First-principles data

* CoCuAl [P3m1], neutral Cu-site vacancy (V_Cu), supercell size: 27 atoms: PBEsol DOS within ~0.4 eV of EF 0.852 states/eV per atom, spin polarization near the Fermi level -39.66 %, M_tot per cell 9.082 μ_B, highest spin moment of any atom 1.072 μ_B
* (100)-oriented Ba₅Se₄Te surface [Immm], film 7.0 angstroms in thickness: HSE06 ionization potential (IP) 4.01 eV
* (100)-oriented Mn₂GaGe surface [I4mm], film 6.8 angstroms in thickness: PBEsol (remark: doubtful) net magnetic moment μ 0.55 μB per atom
* WTi₂O₆, (101̄0)-oriented slab, ~13 Å thick, indexed on the ordered crystal's axes, outermost Ti replaced by V: PBEsol DOS within ~0.2 eV of EF 0.521 states/eV per atom, spin polarization near the Fermi level 29.13 %, highest spin moment of any atom 1.542 μ_B